Computed values

Formula & Space group & System & Theory & Remark & Result \\
\hline
GeBi2S2Te2 & R3m & sheet, 2 layers & DFT-LDA & doubtful & work function φ 5.49 eV \\
trigonal HgSnN$_2$(11-20) surface & P3m1 & 5.3 Å slab & PET-OMat-S (machine-learned potential) & - & surface energy per unit area 0.73 J/m^2 \\
orthorhombic WMoSi$_4$ & Cmme & - & PET-OMat-S (machine-learned potential) & - & Hill shear modulus 159.2 GPa; VRH Young's modulus 380.8 GPa; Voigt-Reuss-Hill Poisson ratio ν$_{VRH}$ 0.196; longitudinal acoustic velocity (polycrystalline average) 7.271 km s⁻¹; transverse wave speed c$_T$ in a polycrystalline solid 4.471 km s⁻¹; Debye temperature from elastic constants 615.0 K \\
Bi$_2$Te$_3$ & - & Br-on-Te substitution (3-fold site) in a sheet, x_Br = 16.7% & PBE+D3(BJ) & doubtful & work function φ 4.15 eV \\